| Compound | Space group | System | Theory | Remark | Enthalpy of formation [eV atom⁻¹] |
|---|---|---|---|---|---|
| Pd2Co3 | P6_3/mmc | - | LDA | - | 0.12 |
| Sn3Ge4 | C2/m | - | GGA-PBEsol | - | 0.03 |
| Pt3SnS2Se6 | Pm | ultrathin sheet, 1L nanosheet | MS-B86bl | doubtful: it includes the strain energy of another functional's geometry | -0.36 |
| Ti4C3S | P63/mmc | - | GGA-PBEsol | - | -1.15 |
| In4AgCu3Hf4Mg4 | P-43m | - | r²SCAN | - | -0.06 |
| Fr3CsCuBr3 | Amm2 | - | GGA-PBEsol | - | -1.20 |
| OsFeP2 | Pmc21 | - | HSE | - | -0.26 |
| Zn4Mg2SeS4Te | Cm | - | LDA | doubtful: it includes the strain energy of another functional's geometry | -0.90 |
| BiNa4Rb8As3 | Imm2 | - | LDA | doubtful: it includes the strain energy of another functional's geometry | -0.39 |
| MoW4C5 | P-6m2 | - | PET-OMAD-S (machine-learned potential) | - | -0.23 |
| Y4Sb2PBi | P4/mmm | - | HSE | doubtful: it includes the strain energy of another functional's geometry | -1.36 |
| HfTaS2Se2 | Cm | sheet, 1 layer | r²SCAN+SOC | doubtful: it includes the strain energy of another functional's geometry | -1.32 |
| Ga6Co5 | Immm | - | GGA-PBEsol | - | -0.34 |
| Co4Mn4Si3Ge | Pm | - | GGA-PBEsol | - | -0.42 |
| TiTa2 | P6_3/mmc | - | WC | doubtful: it includes the strain energy of another functional's geometry | 0.16 |
| TaZr3C2N2 | R-3m | - | GGA-PBEsol | - | -1.41 |